Computed values

| crystal | symmetry | system | method | remark | ballistic-limit conductance (chemical potential shift Δμ = -0.2 eV) [G₀] | ballistic-limit conductance (chemical potential shift Δμ = -0.1 eV) [G₀] | ballistic-limit conductance (chemical potential shift Δμ = +0.1 eV) [G₀] | ballistic-limit conductance (chemical potential shift Δμ = +0.2 eV) [G₀] |
|---|---|---|---|---|---|---|---|---|
| Pt | Fm-3m, #225 | freestanding nanowire (growth direction [110], diameter 1.72 nm), longitudinal transport at 300 K, 43 atoms per period | GGA-PBEsol | not checked against measurements; the k-mesh may miscount a channel | 40.5 | 43.4 | 40.0 | 35.7 |